First-principles data

- Sc3Hf5P8 [R-3m]: r2SCAN shear modulus 83.6 GPa, Young's modulus 207 GPa, Poisson ratio 0.24, density 7.31 g/cm³, hydrostatic bulk modulus 132 GPa, universal anisotropy index 0.87